Computed values

wolframite-type MgMoO4 [P2/c], Hf substituting for Mo, 1 in 4 | DFT-r2SCAN | length of lattice vector a 4.688 Å | cell parameter along the b axis 5.732 Å | cell parameter along the c axis 5.017 Å | average bond length at the dopant site (4 nearest neighbors) 2.053 Å | volumetric strain based on volume per atom 3.235 %